With PBE+D3, we obtain for BiSbSeSTe (Cm, #8) (remark: doubtful: it includes the strain energy of another functional's geometry) an alloy formation enthalpy from the R3m parent compounds BiSbSe2Te and BiSbS2Te of 4.193 meV/atom.